Q: What does PBEsol on HSE06 geometries give for manganese replacing gallium paired with beryllium replacing gallium in wurtzite GaN (space group P6<sub>3</sub>mc) (charge +1, spin 1, about Cs symmetry, nucleus: Ga with 4 N at 1.92 to 2.02 Å, 3.16 Å from the atom with the most spin, mean of 2 alike) (remark: the isotropic part lacks core polarization)?
A: The isotropic ⁶⁹Ga hyperfine coupling a is 34.2 MHz and the axial ⁶⁹Ga hyperfine coupling b (A∥ = a + 2b) is 2.75 MHz.

Task: estimate the DD-PBE0 on HSE06 geometries result for a vacancy on the arsenic sublattice paired with magnesium replacing gallium in ZB GaAs (charge +1, spin 1/2, about C3v symmetry, nucleus: Ga with 3 As at 2.42 to 2.43 Å, with the most spin, mean of 3 alike) (remark: this charge is never the stable one; not fully relaxed; the isotropic part lacks core polarization).
Answer: isotropic ⁶⁹Ga hyperfine coupling a 56.6 MHz and axial ⁶⁹Ga hyperfine coupling b (A∥ = a + 2b) 29.7 MHz

Q: What does DD-PBE0 on HSE06 geometries give for sulfur replacing oxygen in beta-Ga<sub>2</sub>O<sub>3</sub> (space group C2/m) (charge +3, spin 1/2, on the O site with 3 Ga at a mean 1.91 Å, about C1 symmetry, nucleus: Ga with 3 O at 1.78 to 1.81 Å and 1 S at 2.36 Å, 2.36 Å from the atom with the most spin) (remark: this charge is never the stable one; the isotropic part lacks core polarization)?
A: The isotropic ⁶⁹Ga hyperfine coupling a is -26.1 MHz and the axial ⁶⁹Ga hyperfine coupling b (A∥ = a + 2b) is -0.74 MHz.

Q: What does r²SCAN on HSE06 geometries give for a vacancy on the gallium sublattice paired with tellurium replacing phosphorus in zinc blende GaP (charge -1, spin 1/2, about Cs symmetry, nucleus: Ga with 4 P at 2.35 to 2.38 Å, 2.35 Å from the atom with the most spin) (remark: the isotropic part lacks core polarization; in a test radical the isotropic part was over 25% off the all-electron value)?
A: The isotropic ⁶⁹Ga hyperfine coupling a is -41.4 MHz and the axial ⁶⁹Ga hyperfine coupling b (A∥ = a + 2b) is -1.30 MHz.